Simulation summary

r2SCAN predicts that Mo4Fe4GeSi3 in Pm, no. 6 has a shear modulus of 93 GPa and a Young's modulus of 241 GPa. DD-r2SCANH with spin-orbit coupling gives Cu3VO4 in I-42m an excess of the least direct gap over the band gap by DD-r2SCANH of 0.16 eV. r2SCAN predicts that La3Th3PaO13 in R3 has a net moment of 0.0 μB/atom. r2SCAN predicts that the (01-15) surface of BaMoO3 in R-3m has a surface energy of 1.1 J/m2. r2SCAN+U predicts that Ca3Co2O5 in Pmn21, no. 31 has a theoretical least direct gap of 1.65 eV. r2SCAN predicts that Li5Nb6O18 in P1, no. 1 has a gain of a spin spiral over the lowest collinear order of 0.0 meV per magnetic atom, a share of a twist's cost that competing couplings take away of 15 %, an angle from collinear of the spiral's nearest spins that turn of 0.00 ° and a twist of the spin spiral of 0 ° per nm. r2SCAN+rVV10 predicts that LiTl2CuSiTe4 in Cm, no. 8 has a net moment of 0.0 μB/atom. r2SCAN+rVV10 gives AgTaSb2Te6 in P21/m a density of 7.25 g/cm³, an energy above competing phases of 111 meV/atom, a cohesive energy of 3.31 eV/atom and a states at Fermi level of 0.34 per eV per atom. HSE06 gives indium nitrate in R-3c, no. 167 a net moment of 0.0 μB/atom. r2SCAN+rVV10 gives CeNb2Sb4 in P4/mmm an energy of formation of -0.4 eV/atom. r2SCAN+rVV10 gives rock-salt SnAs in Fm-3m (no spin) a volume of 23 Å³/atom. r2SCAN predicts that Ca3Zn2O5 in Pmn21 has a volume of 13 Å³/atom. r2SCAN predicts that Ta2MoN in Pmma, no. 51 has an energy of formation of -0.7 eV/atom. r2SCAN predicts that the Mn4Co (01-15) surface in R-3m, no. 166 has a work function of 4.5 eV. r2SCAN gives Cu2IrMoRe2S8 in I-42m a density of 7.38 g/cm³, an energy above competing phases of 25 meV/atom and a cohesive energy of 4.83 eV/atom. r2SCAN+rVV10 gives ordered In0.5Ga0.5Sb2 in Cm, no. 8 a density of 5.97 g/cm³, an energy above competing phases of 25 meV/atom, a cohesive energy of 2.92 eV/atom and a states at Fermi level of 0.05 per eV per atom.